Computed values

CdHgTe2 in P3m1
functional: PET-OMAD-S (machine-learned potential)
volume per atom: 34 Å³/atom

TiPtSTe3, nanosheet, -1.5% in-plane biaxial strain
functional: GGA-PBE
remark: doubtful
vacuum work function: 4.4 eV

InGaAl2O6 in R3
functional: MACE-MPA-0+D3(BJ) (machine-learned potential)
bulk modulus: 207 GPa

trigonal mercury selenide in P3121, No. 152, lattice fixed to that of HgS
functional: GGA-PBEsol
⟨dNN⟩: 2.737 Å
mean Se-site bond distance (CN = 6): 2.737 Å